DFT results

[r2SCAN+rVV10] Cu2Zn3S4 in Cmm2: volume = 18.2 Å³/atom
[r2SCANh] monoclinic MoO2 in P21/c: density = 6.47 g/cm³, energy above competing phases = -96 meV/atom; vs expt.: density 6.47 g/cm³ (distorted rutile)
[G0W0@r2SCAN] Al3OF7 in Cmcm, no. 63: least direct gap by G0W0 from r2SCAN = 11.64 eV, excess of the least direct gap over the band gap by G0W0 from r2SCAN = 0.00 eV
[HSE06 fit to orders] Fe2GaCrO6 in Cm, no. 8, transition: either: Curie-Weiss temperature by the fit to orders in HSE06 = -844 K
[PBEsol with the coupling to phonons] Ba2V5As5 in I4/m: Sommerfeld coefficient γ = 25.97 mJ/(mol K²)
[DFT (r2SCAN)] Ru4B in P-6m2: energy of formation = -0.10 eV/atom
[r2SCAN+rVV10] MoTe3 in P-1, no. 2, spin-unpolarized: density = 6.92 g/cm³, cohesive energy = 3.59 eV/atom, states at Fermi level = 0.22 per eV per atom
[r2SCAN+U] Cu4FeTiO6 in P-1, no. 2: shear modulus = 37 GPa, Young's modulus = 100 GPa